PBEsol predicts that AuAg in Pm3̄m, cubic has a density of states within about 0.2 eV of the Fermi energy of 0.293 states/eV per atom.

r2SCAN+rVV10 gives SnC in P3m1, trigonal a volume per atom of 16.0 Å3/atom.

HSE06@PBE gives a two-dimensional (2D) nanosheet of Sn₃S₄Se₂ (under an in-plane biaxial strain of +1%) a computed direct gap E_g,dir of 1.819 eV.

B3LYP gives MgS in P63mc (+2% biaxial strain in the (0001) plane) a computed band gap of 4.73 eV.